DFT-r2SCAN gives α-TiCr₂ an EFG tensor eigenvalue Vzz for Ti of 0.00 ×10²¹ V/m², an EFG tensor eigenvalue Vzz for Cr of -0.61 ×10²¹ V/m², an EFG asymmetry parameter η at the Cr site of 0.00, a magnitude of CQ(Cr) of 2.22 MHz and a Cr NQR frequency ν_NQR (highest line) of 1.11 MHz.
DFT-r2SCAN gives triclinic Tl₂BeSnF₆ (P1, no. 1) a mean atomic volume of 17.9 Å^3/atom.